Formula & Space group & Theory & Formation energy [eV/atom] \\
\hline
monoclinic BiBa$_{6}$As$_{2}$Br$_{3}$ & #12 & r²SCAN+rVV10 & -1.82 \\